At the r²SCAN+rVV10 level, an isolated slab with 6 metal-atom layers built from bulk P21/c ZrO2 in the (001) orientation (2×1 cell, bare, 2 In on Zr sites and 1 O vacancy per 54 Å² cell, dopants in the outermost cation layer) (remark: this method missed its lab check; the doped film is only metastable with the dopants in the middle) shows an E_seg of In from mid-film, negative = favorable of -0.783 eV per In.
According to PBEsol on r²SCAN+rVV10 geometries, a free-standing (110) film of 6 cation layers cut from rutile (P42/mnm) SnO2 (2×1 cell, bare, doped with 2 In for Sn and 1 O vacancy per 43 Å² cell, dopants in the second cation layer) (remark: the same calculation in r2SCAN+rVV10 missed its lab check) has an E_seg of In from mid-film, negative = favorable of -0.093 eV per In.
According to one-shot HSE06 on r²SCAN+rVV10 orbitals and geometries, a freestanding (0001)-oriented film of wurtzite ZnO (P63mc, 7 cation layers thick) (2×2 cell, with 2 × (OH⁻ added on the positive face and H⁺ added on the negative face), doped with 1 In for Zn and 1 N for O per 36 Å² cell, dopants in the outermost cation layer at the polarization's positive face) (remark: the same calculation in r2SCAN+rVV10 missed its lab check) has an E_seg of In from mid-film, negative = favorable of -0.994 eV per In.